Computed values

Calculations on Hf_Ga-H complex near the a-HfO₂/a-InGa₃Zn₂O₈ interface (d_int = 2.8 Å (in a-InGa₃Zn₂O₈, from interface #1)) with r2SCAN meta-GGA (remark: one site in one model; this method missed its lab check) yield a O-H bond length (charge state +2) of 1.002 Å, a harmonic O-H stretch wavenumber (charge state +2) of 2961 cm-1, an anharmonic O-H stretch wavenumber (charge state +2) of 2533 cm-1, a harmonic O-D stretch wavenumber (charge state +2) of 2156 cm-1 and an anharmonic O-D stretch wavenumber (charge state +2) of 1935 cm-1.

Calculations on a near-interface In vacancy with H incorporated in an amorphous Al₂O₃/bixbyite In₂O₃(001) stack (in bixbyite In₂O₃, 3.7 Å from interface 1) with r2SCAN meta-GGA (remark: one site in one model; this method missed its lab check) yield a O-H bond length (charge state +1) of 0.971 Å, a harmonic O-H stretch wavenumber (charge state +1) of 3676 cm-1, an anharmonic O-H stretch wavenumber (charge state +1) of 3503 cm-1, a harmonic O-D stretch wavenumber (charge state +1) of 2676 cm-1 and an anharmonic O-D stretch wavenumber (charge state +1) of 2584 cm-1.

With r2SCAN meta-GGA, we obtain for an O vacancy with added 2 H near the interface of amorphous HfO2 on amorphous InGaZn4O7 (1.8 Å into the amorphous HfO2 from interface 1) (remark: one site in one model; the passivant doesn't stay bonded at the defect; this method missed its lab check) a O-H bond length (charge state +4) of 1.000 Å, a harmonic O-H stretch wavenumber (charge state +4) of 3087 cm-1 and a harmonic O-D stretch wavenumber (charge state +4) of 2248 cm-1.

With r2SCAN meta-GGA, we obtain for a Ga vacancy with added H near the interface of amorphous Al2O3 on amorphous InGaZnO4 (2.2 Å into the amorphous InGaZnO4 from interface 1) (remark: one site in one model; the passivant doesn't stay bonded at the defect; its depth differs with its charge; this method missed its lab check) a O-H bond length (charge state +2) of 0.966 Å, a harmonic O-H stretch wavenumber (charge state +2) of 3757 cm-1, an anharmonic O-H stretch wavenumber (charge state +2) of 3589 cm-1, a harmonic O-D stretch wavenumber (charge state +2) of 2735 cm-1 and an anharmonic O-D stretch wavenumber (charge state +2) of 2645 cm-1.